DFT results

| crystal | symmetry | theory | E_f [eV atom⁻¹] |
|---|---|---|---|
| SrPbBr4 | P4/nmm | PET-MAD-S 1.6+D3(BJ) (machine-learned potential) | -1.8 |